breakdown of CCO already adsorbed on ruthenium (0001) into CO* and adsorbed C by harmonic transition-state theory on rev-vdW-DF2 (remark: this method missed its lab check on barriers) -> lg(k_fwd/s⁻¹) at 200 °C 9.0, lg(k_fwd/s⁻¹) at 300 °C 9.6, lg(k_fwd/s⁻¹) at 400 °C 10.0, base-10 logarithm of the per-site reverse rate constant in s⁻¹ at 300 °C and unit coverages 3.7
splitting of SiH₃SiH₂* into co-products SiH₃* and SiH₂* on the (111) face of molybdenum by harmonic transition-state theory on optB88-vdW//rev-vdW-DF2 (remark: the same calculation in rev-vdW-DF2 missed its lab check on barriers) -> lg(k_fwd/s⁻¹) at 200 °C 10.8, lg(k_fwd/s⁻¹) at 300 °C 11.1, lg(k_fwd/s⁻¹) at 400 °C 11.3, base-10 logarithm of the per-site reverse rate constant in s⁻¹ at 300 °C and unit coverages -3.6